PdNiGe2 (P21/m, monoclinic)
functional: PET-OMat-S (machine-learned potential)
volume: 15.2 Å³ per atom

Hf3Nb5N8 (Pmm2, orthorhombic), neutral vacancy on the N sublattice (site 3 of 4), 32-atom host supercell, chemical potentials taken from the elemental phases
functional: r²SCAN
remark: doubtful: it includes the strain energy of another functional's geometry
formation energy: 3.25 eV

(111)-oriented cubic SrCl2 surface, 16.0 Å thick
functional: PW91
remark: doubtful: it includes the strain energy of another functional's geometry
surface energy: 0.13 J/m²

(110)-oriented sphalerite-type CdSe surface, 4.4 Å thick
functional: HSE06@PBE
calculated smallest direct gap: 2.655 eV
observed: bulk CdSe (sphalerite, F-43m): band gap = 1.7 eV (300 K, direct)